Simulation summary

crystal & case & theory & remark & log10 of the reactive sticking probability at 300 °C, assuming no blocking by the layer \\
\hline
loss of one H atom from adsorbed CH$_3$OH to the Ir(211) surface, leaving CH$_3$O* and H*, at a fluorine precoverage of 12.8 atoms per nm² & simulation cell of 1.09 nm² in the surface plane & harmonic transition-state theory on rev-vdW-DF2 & this method missed its lab check on clean surfaces' barriers; the barrier may be far too high, as the path may not begin at the reactant's lowest pose; any barrier to entering the layer is left out & -5.1 \\
elementary step SiH$_2$I$_2$* → SiHI$_2$* + H* on TaSi$_2$(10-12) (Si termination) with N(CH$_3$)$_2$ pre-adsorbed at 3.9 per nm² & simulation cell of 1.53 nm² in the surface plane & harmonic transition-state theory on RPBE//rev-vdW-DF2 & the layer rearranges into a higher form than its reference, and a lower one may exist; the barrier may be far too high, as the top wasn't joined to the reactant; any barrier to entering the layer is left out; no saddle, as the path falls straight to the products & -21.5 \\